rev-vdW-DF2 run on the reaction Ru(C6H6)(tmm)* → Ru(cyclo[CCHCHCHCHCH])(tmm)* + H* on Ru(0001) precovered with 7.5 CO per nm², 1.59 nm² cell, tmm: trimethylenemethane (remark: this method missed its lab check on clean surfaces' barriers) finished: activation barrier from the adsorbed reactant = 0.92 eV, energy of the transition state less that on the clean surface, both relative to the gas = 0.04 eV
optB88-vdW//rev-vdW-DF2 run on the reaction Ir(MeCp)(chd)* → Ir(cyclo[CH2CHCHCHCHCH])(MeCp)* + H* on Ir(211) precovered with 7.7 O per nm², 1.82 nm² cell, chd: 1,3-cyclohexadiene (remark: the same calculation in rev-vdW-DF2 missed its lab check on clean surfaces' barriers; an adsorbate's ring lies on the surface, and has nearly left its metal; an adsorbed state may be short-lived; the barrier may be far too high, as the path may not begin at the reactant's lowest pose) finished: activation barrier from the adsorbed reactant = 1.35 eV